## amorphous In-Ga-Zn-O (In:Ga:Zn = 10:1:1), O vacancy (charge +1)
r2SCAN meta-GGA results
remark: not checked against measurements; a learned potential made the glass; such forms are almost never the stable ones; most sites may ionize in a larger cell; some sites ionize in HSE06
standard deviation of the whole ESR pattern from In, Ga and H hyperfine splittings (mean over 11 sites): 244.9 mT
standard deviation of the whole ESR pattern from In, Ga and H hyperfine splittings (lowest of 11 sites): 46.4 mT
standard deviation of the whole ESR pattern from In, Ga and H hyperfine splittings (highest of 11 sites): 464.0 mT
scatter (1σ) of the standard deviation of the whole ESR pattern from In, Ga and H hyperfine splittings (over 11 sites): 146.3 mT